* Cu0.125Ag0.875GaS2 (space group I-42d, tetragonal), chemically disordered alloy: r²SCAN mean first-shell distance R for Cu–S pairs 2.35 Å, mean first-shell distance R for Ag–S pairs 2.55 Å
* Ti0.5Hf0.5P2 (space group Pnma, orthorhombic), chemically disordered alloy: r²SCAN mean first-shell distance R for Ti–P pairs 2.63 Å, mean first-shell distance R for Hf–P pairs 2.68 Å
* Ru0.75Co0.25 (space group P6_3/mmc, hexagonal), chemically disordered alloy: r²SCAN ⟨d_NN(Ru–Ru)⟩ 2.64 Å, mean first-shell distance R for Ru–Co pairs 2.63 Å, ⟨d_NN(Co–Co)⟩ 2.58 Å
* Ru0.5Ir0.5O2 (space group P4_2/mnm, tetragonal), chemically disordered alloy: r²SCAN mean first-shell distance R for Ru–O pairs 1.97 Å, mean first-shell distance R for Ir–O pairs 1.98 Å
* Zn0.125Mg0.875GeAs2 (space group I-42d, tetragonal), chemically disordered alloy: r²SCAN mean first-shell distance R for Zn–As pairs 2.50 Å, mean first-shell distance R for Mg–As pairs 2.61 Å
* Ba0.75Ca0.25WO4 (space group I4_1/a, tetragonal), chemically disordered alloy: r²SCAN mean first-shell distance R for Ba–O pairs 2.74 Å, mean first-shell distance R for Ca–O pairs 2.55 Å
* Sc0.25Zr0.75Au3 (space group Pmmn, orthorhombic), chemically disordered alloy: r²SCAN mean first-shell distance R for Sc–Au pairs 2.95 Å, mean first-shell distance R for Zr–Au pairs 2.95 Å
* Zn0.75Mg0.25Al2O4 (space group Fd-3m), random alloy: r²SCAN mean first-shell distance R for Zn–O pairs 1.95 Å, mean first-shell distance R for Mg–O pairs 1.94 Å
* Ba2Ir0.467Sn0.533O4 (space group I4/mmm, tetragonal), chemically disordered alloy: r²SCAN mean first-shell distance R for Ir–O pairs 2.03 Å, mean first-shell distance R for Sn–O pairs 2.07 Å
* (Ta0.25Ti0.75)2AlC (space group P6_3/mmc, hexagonal), chemically disordered alloy: r²SCAN mean first-shell distance R for Ta–C pairs 2.14 Å, mean first-shell distance R for Ti–C pairs 2.12 Å
* BeTeSe (Se fraction 0.246) (space group F-43m, cubic), chemically disordered alloy: r²SCAN mean first-shell distance R for Be–Te pairs 2.44 Å, mean first-shell distance R for Be–Se pairs 2.29 Å
* Ba(Ru0.25Cr0.75)2As2 (space group I4/mmm, tetragonal), chemically disordered alloy: r²SCAN mean first-shell distance R for Ru–As pairs 2.44 Å, mean first-shell distance R for Cr–As pairs 2.52 Å
* VCrWO6 (space group P42/mnm), random alloy: r²SCAN+U mean first-shell distance R for V–O pairs 2.00 Å, mean first-shell distance R for Cr–O pairs 1.98 Å
* AgInTe0.2S1.8 (space group I-42d), random alloy: r²SCAN+rVV10 mean first-shell distance R for Ag–Te pairs 2.79 Å, mean first-shell distance R for Ag–S pairs 2.55 Å, mean first-shell distance R for In–Te pairs 2.75 Å, mean first-shell distance R for In–S pairs 2.48 Å
* Mo3SSe3 (space group R-3, rhombohedral), chemically disordered alloy: r²SCAN mean first-shell distance R for Mo–S pairs 2.44 Å, mean first-shell distance R for Mo–Se pairs 2.58 Å
* (Mg0.881Mn0.119)2Si (space group Fm-3m, cubic), chemically disordered alloy: r²SCAN mean first-shell distance R for Mg–Si pairs 2.73 Å, mean first-shell distance R for Mn–Si pairs 2.67 Å
* CaV0.375Zr0.625O3 (space group Pnma, orthorhombic), chemically disordered alloy: r²SCAN+U mean first-shell distance R for V–O pairs 1.97 Å, mean first-shell distance R for Zr–O pairs 2.09 Å
* V0.5Cr1.5WO6 (space group P42/mnm), random alloy: r²SCAN+U mean first-shell distance R for V–O pairs 2.00 Å, mean first-shell distance R for Cr–O pairs 1.98 Å
* Cu0.35Ag0.65InTe2 (space group I-42d, tetragonal), chemically disordered alloy: r²SCAN+rVV10 mean first-shell distance R for Cu–Te pairs 2.58 Å, mean first-shell distance R for Ag–Te pairs 2.77 Å
* MgTeSe (Se fraction 0.625) (space group P6_3mc, hexagonal), chemically disordered alloy: r²SCAN+rVV10 mean first-shell distance R for Mg–Te pairs 2.76 Å, mean first-shell distance R for Mg–Se pairs 2.59 Å
* Cu2ZnSi0.5Sn0.5S4 (space group Pmn2_1, orthorhombic), chemically disordered alloy: r²SCAN mean first-shell distance R for Si–S pairs 2.16 Å, mean first-shell distance R for Sn–S pairs 2.42 Å
* AgInSe1.25S0.75 (space group I-42d), random alloy: r²SCAN+rVV10 mean first-shell distance R for Ag–Se pairs 2.65 Å, mean first-shell distance R for Ag–S pairs 2.53 Å, mean first-shell distance R for In–Se pairs 2.59 Å, mean first-shell distance R for In–S pairs 2.49 Å
* ScAlN (Sc fraction 0.923) (space group Fm-3m, cubic), chemically disordered alloy: r²SCAN mean first-shell distance R for Sc–N pairs 2.24 Å, mean first-shell distance R for Al–N pairs 2.17 Å
* Bi2Te1.133Se1.867 (space group R-3m, rhombohedral), chemically disordered alloy: r²SCAN+rVV10 mean first-shell distance R for Bi–Te pairs 3.13 Å, mean first-shell distance R for Bi–Se pairs 2.98 Å